HSE06 run on SnCaSr (0 0 1) surface (Pnma, No. 62), Sr termination above Sn, from the bulk band edges finished: electron affinity (EA) = 2.00 eV
r2SCAN+rVV10 run on KAl₂(PO₄)₂(OH)·4H₂O (1 0 0) surface (Pba2, No. 32), H termination above O, from the bulk band edges finished: electron affinity (EA) = 1.11 eV